We ran WC on the rutile-type MoO₂ (001) surface (6.7 Å film) and found that its vacuum work function is 3.84 eV. As measured, MoO2 (P21/c) has a work function of 5.9 eV (photoemission spectroscopy).
When the PtGe₄ (101) surface (space group No. 125) (5.7 Å film) is calculated with DFT-PBE, the calculated band-gap energy is 0.00 eV.
We ran DFT-PBE on the NaAgO (110) surface (space group No. 216) (8.1 Å film) and found that its avg. NN distance rNN is 2.222 angstrom, its z_max − z_min of the slab's atomic positions is 6.671 angstrom and its smallest interatomic separation is 2.130 angstrom.
When a substitutional Se impurity at the Cl site in CsTlClI (space group No. 99) (12.5% Se) is calculated with DFT-PBE, the total magnetization of the cell is 1 μ_B and the highest spin moment of any atom is 0.199 μ_B.
When a substitutional Al impurity at the Ge site (site 2 of 2) in Ge₂SiN₄ (space group No. 11) (1 in 8) is calculated with PET-OMat-S (machine-learned potential), the substitution energy is -1.57 eV.
When a substitutional P impurity at the Te site (site 2 of 4) in NbWTe₄ (space group No. 8) (1 in 24) is calculated with PBE+D3(BJ), the substitution energy is 0.45 eV.
When AuAgIn (space group R3m) is calculated with MACE-MPA-0 (machine-learned potential), the c44 is 21.04 GPa, the Hill-averaged Poisson ratio is 0.416, the vL (polycrystal) is 2.607 km/s, the vt (polycrystal) is 0.988 km/s and the elastic Debye temperature θD is 122.4 K.
We ran SevenNet-l3i5 (machine-learned potential) on Ta substituting for Nb in NbO2 (space group I41/a) (1 in 8) and found that its substitution energy is -0.65 eV.
When B4SbAs3 (space group P-43m) is calculated with DFT-PBEsol, the isotropic shear modulus μ (Hill approximation) is 113.5 GPa, the Hill-averaged Young's modulus is 263.3 GPa, the ΔH_mix relative to BSb (F-43m) and BAs (F-43m) is 48.17 meV per atom, the Hill-averaged Poisson ratio is 0.161, the empirically estimated Vickers hardness is 17.13 GPa and the vL (polycrystal) is 7.131 km/s.
We ran DFT-PBEsol on ordered In₀.₅Ga₀.₅As (space group No. 156) and found that its atomic volume is 25.4 Å^3/atom.
When TaN (space group No. 194) is calculated with DFT-PBEsol, the near-Fermi-level density of states (DOS, window half-width ≈ 0.4 eV) is 0.245 states/eV per atom.
When Co₂AlPb₂ (space group No. 164) is calculated with DFT (LDA), the cell length a is 3.993 angstrom and the unit-cell parameter c is 6.611 angstrom.